With r2SCAN+U, we obtain for FeAl3O6 (space group R3) (remark: the magnetic order is undecided) a net magnetization of 0.50 μB per atom.
With DFT-r2SCAN, we obtain for Mg6NiC3 (space group Ia-3, no. 206) a net magnetization of 0.20 μB per atom.
Calculations on Ba3Al6Si2O16 (space group C2, no. 5) with DFT-r2SCAN yield a net magnetization of 0.00 μB per atom.
With DFT-HSE06, we obtain for SrTeO3 (space group C2/m, no. 12) a net magnetization of 0.00 μB per atom.
Calculations on CsAg3Hg2SnAs4Se12 (space group C2, no. 5) with r2SCAN+rVV10 yield a net magnetization of 0.00 μB per atom.
Calculations on Si3N4 (space group P-43m, no. 215) with DFT-r2SCAN yield a net magnetization of 0.00 μB per atom.
With DFT-r2SCAN, we obtain for Ir2InP (space group Pmmn, no. 59) a net magnetization of 0.00 μB per atom.
Calculations on NiBe3 (space group I4/mmm, no. 139) with DFT-r2SCAN yield a net magnetization of 0.00 μB per atom.
With r2SCAN+U, we obtain for V11SiO24 (space group P-1) a net magnetization of 0.31 μB per atom.
Calculations on SrAl2O(BO3)2 (space group R32) with DFT-r2SCAN yield a net magnetization of 0.00 μB per atom.
With DFT-r2SCAN, we obtain for Ta5As4 (space group I4/m, no. 87) a net magnetization of 0.00 μB per atom.
With r2SCAN+rVV10, we obtain for Mg2Be8Se7S3 (space group P-4m2) a net magnetization of 0.00 μB per atom.
Calculations on Ti6OsTe2 (space group P-62m, no. 189) with r2SCAN+rVV10 yield a net magnetization of 0.00 μB per atom.
With r2SCAN+U, we obtain for Ca2V2O7 (space group Pnma, no. 62) a net magnetization of 0.00 μB per atom.
Calculations on MgHg4S5 (space group I-4m2, no. 119) with r2SCAN+rVV10 yield a net magnetization of 0.00 μB per atom.
Calculations on SmOs4B4 (space group P42/n) with DFT-r2SCAN (remark: 4f moments left out) yield a net magnetization of 0.00 μB per atom.